DFT (r2SCAN) gives Tb₄FeGa₁₂ (Im3̄m, no. 229) an enthalpy of formation of -0.57 eV/atom.

DFT (r2SCAN) gives HfNbFe₂ (P4/mmm, no. 123) an enthalpy of formation of -0.04 eV/atom.

r²SCAN+rVV10 gives TeClF₃ (P4₁, no. 76) an enthalpy of formation of -1.85 eV/atom.

DFT (r2SCAN) predicts that Lu₂Co₂Pb (Cmmm, no. 65) has an enthalpy of formation of -0.34 eV/atom.